Simulation summary

Formula  Symmetry  System  measured  Functional  Remark  Result
Mn₇ZnN₂(001) surface  #123  -  -  r2SCAN  on the MnZn side of (001), next to Mn  barrier to splitting gaseous H2 in r2SCAN 0.199 eV; transition-state energy for splitting H2 in r2SCAN 0.20 eV
HfCo₂B₂(114) surface  #139  spin polarization neglected  -  r2SCAN  -  surface energy 3.0 J/m2
La2Zn7Ga  P-4m2  -  -  r2SCAN  -  shear modulus 38 GPa; Young's modulus 97 GPa
KLaSi(CN₂)₄(001) surface  #18  -  -  r2SCAN  -  surface energy 0.3 J/m2
Zr2TiN  Immm  (100) surface  -  r2SCAN  on (100), O next to Ti, H to N  energy of H2O's fragments side by side in r2SCAN -1.87 eV
RbAg4In8  I4/mmm  -  -  r2SCAN  -  shear modulus 19 GPa; Young's modulus 50 GPa
CsTbS2  P63/mmc  -  -  r2SCAN  -  electrons' distance to the next band at their edge 0.58 eV; holes' least distance to the next band, among the states near their edge 0.00 eV; hole mass in the lightest direction 0.89 mₑ; hole mass in the heaviest direction 10.71 mₑ; distance from the holes' edge to the other spin's 0.00 eV; holes' distance to the next band at their edge 0.00 eV
Sc3Bi2Te  C2/m  -  -  r2SCAN+rVV10  -  bulk modulus 67 GPa
Sc2(CN2)3  R-3c  -  -  r2SCAN  -  net magnetic moment 0.0 μB/atom
MgGa(HAsO₄)(AsO₄)·2H₂O(102̄) surface  #4  -  -  r2SCAN+rVV10  perhaps lowered by a distortion  surface energy 0.8 J/m2
La₁₂Sn₅S₂₈  #1  -  -  r2SCAN+rVV10  -  theoretical band gap 1.9 eV
HfTiAs(114) surface  #139  -  -  r2SCAN  -  surface energy 2.0 J/m2
YFeSi₃  #107  -  -  r2SCAN with the RPA's correction  -  mean energy of a set of vacancies with the RPA's correction 1.66 eV
AlB2-type titanium diboride  -  -  -  PBEsol  -  mean surface energy of the equilibrium shape 3.64 J/m²; flatness of the equilibrium shape 1.08; elongation of the equilibrium shape 1; sphericity of the equilibrium shape 0.93; formation energy of a 5 nm particle -0.880 eV per atom
KCu₄As₂(0001) surface  #166  -  -  r2SCAN  -  surface energy 0.5 J/m2
SmCuGe  #194  -  -  r2SCAN  -  formation energy -0.8 eV/atom
Ca₃MnV₄(PO₄)₈  #12  -  -  r2SCAN+U  the magnetic order is undecided  net magnetic moment 0.0 μB/atom
Ti5Si4  P41212  (302) surface  -  PBEsol  -  surface energy 2.3 J/m2
Fe₄Ni₃  #2  -  -  r2SCAN  -  net magnetic moment 1.9 μB/atom
LaSBr  Pbca  -  -  DD-RSH-CAM with spin-orbit coupling  -  theoretical band gap 4.3 eV
Mg2InTaO6  R3  -  -  r2SCAN  -  theoretical band gap 4.5 eV
Mg2MnGa3  Cmcm  (111) surface  -  r2SCAN  -  work function 3.9 eV
β-gallium monosulfide  #194  -  density = 3.75 g/cm³ (hexagonal)  r2SCAN  -  density 3.74 g/cm³; energy above competing phases -94 meV/atom; cohesive energy 3.67 eV/atom
Ag2CuAsS4  I-42m  -  -  HSE06  -  net magnetic moment 0.0 μB/atom